DFT results

breakdown of RhH(CO) already adsorbed on rhodium (111) into RhH* and CO*; r2SCAN+rVV10//rev-vdW-DF2 (remark: this method puts whole depositions too far uphill; the slab's lower magnetic state isn't used); energy of reaction with all species adsorbed separately: 0.22 eV